Calculated properties

formula; space group; case; theory; remark; result
BaSrCaAs2; Cmc21; -; r2SCAN; -; "density 4.077 g/cm³; mean distance to the nearest neighbour 3.033 Å; lattice constant a 4.729 Å; lattice constant b 18.36 Å; lattice constant c 7.785 Å; mean distance from the Ca site to its 4 nearest neighbours 2.910 Å"
hexagonal Cu1 Sn1 Y1; P6₃mc, No. 186; -; PBEsol; -; energy of formation -0.7 eV per atom
cubic Cr1 Se2; Pa-3, No. 205; -; HISS; -; volume 19 Å³ per atom
tetragonal O2 Te1 Y2; I4/mmm, No. 139; at 10 GPa; HSE06; -; theoretical band gap 1.8 eV
hexagonal Cu1 La1 Si1; P6₃/mmc, No. 194; on the lattice of LaZnSi; r2SCAN; -; lowest optical phonon at the zone centre (negative if imaginary) 74.04 cm⁻¹
cubic As1 Ba1 In1 O6 Sr1; F-43m, No. 216; -; r2SCAN; -; "density 6.654 g/cm³; mean distance to the nearest neighbour 2.075 Å; lattice constant a 7.988 Å; mean distance from the In site to its 6 nearest neighbours 2.143 Å"
BaSrSc2S6; Cm; -; MACE-MPA-0+D3(BJ) (machine-learned potential); -; volume 25 Å³ per atom
Ba2CaB2Se4O2; P-1; -; r2SCAN; -; bulk modulus 34 GPa
D019 WCo3; P63/mmc; -2% biaxial strain in the (0001) plane; r2SCAN+rVV10; -; net moment 0.4 μB per atom
monoclinic Be1 Cd2 Mg1 Se1 Te3; Cm, No. 8; -; r2SCAN; -; energy of formation -0.7 eV per atom
tetragonal Ga2 Ru1 Zn1; P4/mmm, No. 123; -; r2SCAN; doubtful: it relaxed to a cell whose proportions differ from the given one's by over 8%; "elastic constant C13 137.1 GPa; elastic constant C33 194.4 GPa; elastic constant C44 68.82 GPa; Drude plasma energy (mean over directions) 6.199 eV; Drude plasma energy (in the basal plane) 5.999 eV; Drude plasma energy (along c) 6.580 eV"
tetragonal Au1 Hf1 Sc1 Zn1; P4mm, No. 99; -; PBEsol; -; "shear modulus (Hill average) 39.96 GPa; Young's modulus (Hill average) 107.5 GPa; elastic constant C11 140.0 GPa; elastic constant C12 105.7 GPa; elastic constant C13 99.99 GPa; elastic constant C33 147.0 GPa"